First-principles data

Cd4 O8 Si1 Sn1 [#82], +1.5% uniaxial strain along [001], other dimensions held by HSE06@PBE -> computed direct band gap 2.513 eV